First-principles data

ordered In0.5Al0.5Se [C2/c] was studied in LDA, where its electron effective mass equals 0.27 mₑ.

Fr2H4Ni [I4/mmm] was studied in PBEsol, where its electron effective mass equals 0.50 mₑ.